First-principles data

1. Ir deposited on Ir(111) by thermal ALD with alternating Ir(MeCp)(CHD) and N2H4 pulses, doses: 10 Pa for 2 s then 100 Pa for 10 s, with 5 s purges, chd: 1,3-cyclohexadiene: a mean-field microkinetic model on r²SCAN+rVV10//rev-vdW-DF2 (worse than guessing on published processes) (remark: this model missed its lab check; the model has no sink for the precursor's carbon, so any that stays limits growth; self-limited growth, with solid C favoured) net Ir atom uptake per ALD cycle at 400 °C 0.99 atoms/nm²